DFT results

* InGaZnO4 (R3m) with H on 6.25% of the O sites (3.1×10²¹ cm⁻³), crystal with Ga and Zn in separate layers, periodic array of neutral dopants, site beside 1 Ga and 3 Zn, at the undoped r2SCAN lattice, no spin-orbit coupling: TASK on r2SCAN geometries (remark: not checked against measurements) shift of the valence band edge on doping (aligned at the host's cores) -0.322 eV, spectral weight kept by the valence band edge 58 %, share of the valence band edge on H 0.0 %, shift of the conduction band edge on doping (aligned at the host's cores) 0.185 eV, spectral weight kept by the conduction band edge 87 %, share of the conduction band edge on H 3.5 %
* SnO2 (P42/mnm) with Si on 4.17% of the Sn sites (1.1×10²¹ cm⁻³), periodic array of neutral dopants, at the undoped r2SCAN lattice, no spin-orbit coupling: TASK on r2SCAN geometries (remark: not checked against measurements) shift of the valence band edge on doping (aligned at the host's cores) 0.172 eV, spectral weight kept by the valence band edge 83 %, share of the valence band edge on Si 0.0 %, shift of the conduction band edge on doping (aligned at the host's cores) -0.040 eV, spectral weight kept by the conduction band edge 99 %, share of the conduction band edge on Si 1.2 %
* β-Ga₂O₃ (C2/m) with substitutional Hf_Ga at a concentration of 3.2×10²¹ cm⁻³ (8.33% of Ga sites), periodic array of neutral dopants, site beside 6 O, at the undoped r2SCAN lattice, no spin-orbit coupling: LAK on r2SCAN geometries (remark: not checked against measurements) shift of the valence band edge on doping (aligned at the host's cores) -0.150 eV, spectral weight kept by the valence band edge 92 %, share of the valence band edge on Hf 0.2 %, shift of the conduction band edge on doping (aligned at the host's cores) 0.095 eV, spectral weight kept by the conduction band edge 95 %, share of the conduction band edge on Hf 2.2 %
* 3.0×10²¹ cm⁻³ In-doped SiC (polytype 4H, P63mc, C-site dopant fraction 6.25%), periodic array of neutral dopants, site beside 4 Si (hexagonal), at the undoped r2SCAN lattice, site symmetry 3m, no spin-orbit coupling: LAK on r2SCAN geometries (remark: not checked against measurements; another form is close in energy, and other methods may prefer it) shift of the valence band edge on doping (aligned at the host's cores) -0.297 eV, spectral weight kept by the valence band edge 71 %, share of the valence band edge on In 0.3 %, spin splitting of the valence band edge (minority minus majority) 0.003 eV
* Si (Fd-3m) with As on 1.56% of the Si sites (7.7×10²⁰ cm⁻³), periodic array of neutral dopants, at the undoped r2SCAN lattice, no spin-orbit coupling: HSE06 on r2SCAN geometries (remark: not checked against measurements) shift of the valence band edge on doping (aligned at the host's cores) -0.048 eV, spectral weight kept by the valence band edge 99 %, share of the valence band edge on As 1.6 %, shift of the conduction band edge on doping (aligned at the host's cores) -0.076 eV, spectral weight kept by the conduction band edge 94 %, share of the conduction band edge on As 4.3 %
* SiGe (F-43m) with Sb replacing 3.7% of the Ge atoms (8.7×10²⁰ cm⁻³), ordered alloy, periodic array of neutral dopants, at the undoped r2SCAN lattice, no spin-orbit coupling: TASK on r2SCAN geometries (remark: not checked against measurements) shift of the valence band edge on doping (aligned at the host's cores) -0.053 eV, spectral weight kept by the valence band edge 100 %, share of the valence band edge on Sb 2.9 %, shift of the conduction band edge on doping (aligned at the host's cores) -0.089 eV, spectral weight kept by the conduction band edge 98 %, share of the conduction band edge on Sb 4.8 %
* SiGe (F-43m) with Bi on 3.12% of the Ge sites (7.3×10²⁰ cm⁻³), ordered alloy, periodic array of neutral dopants, at the undoped r2SCAN lattice, no spin-orbit coupling: DFT (r2SCAN) (remark: not checked against measurements) shift of the valence band edge on doping (aligned at the host's cores) -0.028 eV, spectral weight kept by the valence band edge 99 %, share of the valence band edge on Bi 2.5 %, shift of the conduction band edge on doping (aligned at the host's cores) -0.078 eV, spectral weight kept by the conduction band edge 92 %, share of the conduction band edge on Bi 5.5 %
* SiGe (F-43m) with P replacing 3.12% of the Ge atoms (7.3×10²⁰ cm⁻³), ordered alloy, periodic array of neutral dopants, at the undoped r2SCAN lattice, no spin-orbit coupling: TASK on r2SCAN geometries (remark: not checked against measurements) shift of the valence band edge on doping (aligned at the host's cores) -0.065 eV, spectral weight kept by the valence band edge 98 %, share of the valence band edge on P 1.2 %, shift of the conduction band edge on doping (aligned at the host's cores) -0.093 eV, spectral weight kept by the conduction band edge 96 %, share of the conduction band edge on P 4.2 %